DFT results

Ag3CoMn3O8 [P-1] | DFT (r2SCAN) | maximum atom-resolved spin moment 3.730 μB
VCrBr6, sheet | DFT (PBEsol) | maximum atom-resolved spin moment 2.919 μB
Sr2MoVO6 [Fmm2] | DFT (r2SCAN) | maximum atom-resolved spin moment 1.540 μB
CoF6Ti [P4/mmm], ordered, space group P4/mmm, 67% unlike pairs | DFT (r2SCAN) | maximum atom-resolved spin moment 2.645 μB
RbFeCl4 [P4/mmm] | DFT (LDA) | maximum atom-resolved spin moment 3.450 μB
Ag3CoF6 [R-3] | DFT (r2SCAN) | maximum atom-resolved spin moment 3.160 μB
CrNbO4 [I-4m2] | DFT (PBEsol) | maximum atom-resolved spin moment 2.359 μB
CoAl2CrO6 [R3] | DFT (r2SCAN) | maximum atom-resolved spin moment 2.870 μB